Simulation summary

* CdBeSeTe (P3m1), substitutional I impurity at the Se site, substituted fraction x = 1/9: PBE lattice constant a 4.176 Å, lattice constant c 7.043 Å, mean distance from the doped site to its nearest neighbour 2.484 Å, change in volume per atom 2.119 %
* ordered Hf$_{0.5}$Zr$_{0.5}$S$_2$ (C2/m): r2SCAN+D3(BJ) lattice constant a 13.29 Å, lattice constant b 3.645 Å, lattice constant c 12.62 Å, density 4.909 g/cm³, mean distance to the nearest neighbour 2.542 Å, β of the conventional cell 118.3 °
* PdCu$_3$ (R-3m), substitutional Zn impurity at the Pd site, biaxial ε$_∥$ = -1% on (111), 11.1% Zn: PBEsol lattice constant a 5.117 Å, lattice constant c 6.360 Å, mean distance from the doped site to its 12 nearest neighbours 2.551 Å, change in volume per atom -0.345 %
* AgGaAsBr (Cc): PBEsol lattice constant a 8.662 Å, lattice constant b 8.319 Å, lattice constant c 7.031 Å, density 5.329 g/cm³, mean distance to the nearest neighbour 2.480 Å, β of the conventional cell 125.1 °
* InGaO3 (R3c), Zn substituting for Ga, 12.5% Zn: PBEsol lattice constant a 5.270 Å, lattice constant c 13.85 Å, mean distance from the doped site to its 6 nearest neighbours 2.095 Å, change in volume per atom 0.694 %
* NaLiTaNbO6 (R3): PBEsol lattice constant a 5.344 Å, lattice constant c 13.76 Å
* ordered Hf$_{0.25}$Zr$_{0.5}$Ti$_{0.25}$O$_2$ (Pm), substitutional N impurity at the O site (site 6 of 8), substituted fraction x = 1/16: PBEsol lattice constant a 6.340 Å, lattice constant b 3.943 Å, lattice constant c 9.553 Å, mean distance from the doped site to its 2 nearest neighbours 2.031 Å, change in volume per atom 0.816 %
* ScAlN2 (P3m1): PBEsol lattice constant a 3.328 Å, lattice constant c 5.100 Å
* In$_2$O$_3$, (0001) film, ≈10-Å-thick layer: PBEsol lattice constant a 5.518 Å, mean distance to the nearest neighbour 2.083 Å, height between the outermost atoms 7.365 Å
* Li16BC15 (Fmm2): r2SCAN lattice constant a 10.75 Å, lattice constant b 14.46 Å, lattice constant c 9.675 Å
* ordered In$_{0.4}$Ga$_{0.6}$N (R3m), substitutional O impurity at the N site (site 2 of 5), 6.67% O substitution: PBEsol lattice constant a 3.305 Å, lattice constant c 41.28 Å, mean distance from the doped site to its 4 nearest neighbours 2.119 Å, change in volume per atom 0.290 %
* AlTaCSi (R3m), substitutional Ge impurity at the Si site, substituted fraction x = 1/7: PBE lattice constant a 3.056 Å, lattice constant c 19.87 Å, mean distance from the doped site to its 12 nearest neighbours 2.931 Å, change in volume per atom 0.556 %